Simulation summary

PBE predicts that SrTiO₃ in Amm2 has a cell length a of 3.930 Å, a b of 5.592 Å and a lattice parameter c of 5.612 Å.
PBE+D3(BJ) predicts that 1T-SnSSe has a cell length a of 3.749 Å, a lattice parameter c of 5.896 Å, a mass density of 5.315 g/cc, a ⟨dNN⟩ of 2.640 Å and a mean interlayer distance of 5.896 Å.